{"compound": "monoclinic Ca₂Ge₃O₈", "space_group": "C2/m, no. 12", "system": "interstitial germanium", "method": "DFT-HSE06", "remark": "further charges may be stable", "trap level Et − Ev (2+/4+) [eV]": 2.99, "trap depth Ec − Et (2+/4+) [eV]": 2.07, "trap level Et − Ev (+/2+) [eV]": 3.53, "trap depth Ec − Et (+/2+) [eV]": 1.52, "trap level Et − Ev (2-/+) [eV]": 4.24, "trap depth Ec − Et (2-/+) [eV]": 0.82}
{"compound": "monoclinic InGaZnO₄", "space_group": "P2/m, no. 10", "system": "hafnium–vacancy complex (Hf(In)–V(In)), an ordered alloy", "method": "PBE0", "remark": "the host may rearrange around Hf_In–v_In(+1); Hf_In–v_In can rearrange into a lower defect", "trap level Et − Ev (-/+) [eV]": 1.50}
{"compound": "rhombohedral KLaTe₂", "space_group": "R3̄m, no. 166", "system": "potassium antisite on the lanthanum site", "method": "r2SCAN+rVV10 with HSE06 band edges", "remark": "further charges may be stable", "trap level Et − Ev (2-/-) [eV]": 0.69, "trap depth Ec − Et (2-/-) [eV]": 1.52}
{"compound": "orthorhombic Ag₂GeS₃", "space_group": "Cmc2₁, no. 36", "system": "antimony-for-germanium substitution", "method": "DFT-HSE06", "trap level Et − Ev (0/+) [eV]": 0.69, "trap depth Ec − Et (0/+) [eV]": 0.95, "trap level Et − Ev (-/0) [eV]": 0.97, "trap depth Ec − Et (-/0) [eV]": 0.66}
{"compound": "α-Sb₂Te₃", "system": "iodine-for-tellurium substitution, site 6c at 0 0 0.21", "method": "DFT-HSE06", "trap level Et − Ev (0/+) [eV]": 0.45, "trap depth Ec − Et (0/+) [eV]": 0.00}
{"compound": "Be2TeSe", "space_group": "I-42d", "system": "N on Se's site", "method": "DFT-HSE06", "trap level Et − Ev (-/0) [eV]": 0.10, "trap depth Ec − Et (-/0) [eV]": 2.86}
{"compound": "MgZn3S4", "space_group": "P-43m", "system": "interstitial S", "method": "r2SCAN with HSE06 band edges", "trap level Et − Ev (2-/-) [eV]": 3.32, "trap depth Ec − Et (2-/-) [eV]": 0.25}
{"compound": "tetragonal AgMg₂AlTe₄", "space_group": "I4̄2m, no. 121", "system": "aluminum vacancy", "method": "r2SCAN+rVV10 with HSE06 band edges", "trap level Et − Ev (-/0) [eV]": 1.05, "trap depth Ec − Et (-/0) [eV]": 1.62, "trap level Et − Ev (3-/2-) [eV]": 1.94, "trap depth Ec − Et (3-/2-) [eV]": 0.73}
{"compound": "LaSiBO₅ stillwellite", "space_group": "P3₁, no. 144", "system": "silicon antisite on the boron site", "method": "r2SCAN with HSE06 band edges", "trap level Et − Ev (-/+) [eV]": 5.09, "trap depth Ec − Et (-/+) [eV]": 2.08}
{"compound": "tetragonal AgHg₂AlTe₄", "space_group": "I4̄2m, no. 121", "system": "aluminum vacancy", "method": "r2SCAN+rVV10 with HSE06 band edges", "trap level Et − Ev (0/+) [eV]": 0.18, "trap depth Ec − Et (0/+) [eV]": 0.78, "trap level Et − Ev (-/0) [eV]": 0.24, "trap depth Ec − Et (-/0) [eV]": 0.73, "trap level Et − Ev (2-/-) [eV]": 0.38, "trap depth Ec − Et (2-/-) [eV]": 0.58}
{"compound": "Cu2HfTe2S", "space_group": "C2/m", "system": "Cu on Hf's site", "method": "r2SCAN with HSE06 band edges", "remark": "further charges may be stable", "trap level Et − Ev (-/0) [eV]": 0.02, "trap depth Ec − Et (-/0) [eV]": 0.38, "trap level Et − Ev (2-/-) [eV]": 0.16, "trap depth Ec − Et (2-/-) [eV]": 0.24}
{"compound": "cubic Sc2O3", "space_group": "Ia-3", "system": "Si on O's site", "method": "DD-RSH-CAM", "remark": "further charges may be stable", "trap level Et − Ev (2-/-) [eV]": 5.92, "trap depth Ec − Et (2-/-) [eV]": 1.37}